| formula | symmetry | functional | result |
|---|---|---|---|
| Bi1 Nb1 O4 | C2/c | r2SCAN+D3(BJ) | mean electronic relative permittivity 6.190; long-wavelength refractive index (mean over directions) 2.488 |
| Cs2 I6 Th1 | P-3m1 | r2SCAN+D4 | mean electronic relative permittivity 3.559; long-wavelength refractive index (mean over directions) 1.887; birefringence (extraordinary less ordinary index) -0.030 |